First-principles data

crystal	system	functional	remark	change in transition-state energy from the clean surface, with both energies relative to the gas [eV]
the reaction Mo(CH2CHCH2)Cp(CO)2* → MoCp(CO)2* + CH2CHCH2* on Mo(321) precovered with 10.8 H per nm²	1.67 nm² cell	rev-vdW-DF2	this method missed its lab check on clean surfaces' barriers; the clean surface was searched harder than the layer; the clean surface's value is doubtful; it binds differently on the clean surface	2.66
CH3CH2I* → CH3CHI* + H* on Ru(0001) with 3.1 nm⁻² of preadsorbed N,N'-dimethylacetamidinate	1.59 nm² cell, Me-amd: N,N'-dimethylacetamidinate	RPBE//rev-vdW-DF2	the barrier may be too high, as the path starts above the reactants' lowest state; the clean surface's cell may differ in width; the clean surface's value is doubtful; further bonds break past the saddle	3.56
surface reaction Ir(CH2CHCH2)(CO)3(ads) + O(ads) → Ir(CH2CHCH2)(CO)2(ads) + CO2(ads) on Ir(211) bearing 7.7 preadsorbed O per nm²	surface cell area 1.82 nm²	r²SCAN+rVV10//rev-vdW-DF2	the same calculation in rev-vdW-DF2 missed its lab check on clean surfaces' barriers; the barrier may be too high, as the path starts above the reactants' lowest state; a lower path, on which other bonds change too, may exist; the clean surface's cell may differ in width	3.26